DFT results

RbSrSb (space group P4/nmm, no. 129) | optB88-vdW | elastic constant C44 4.48 GPa | Poisson's ratio (Hill average) 0.308 | longitudinal speed of sound in a polycrystal 2.721 km/s | transverse speed of sound in a polycrystal 1.433 km/s | elastic Debye temperature 133.2 K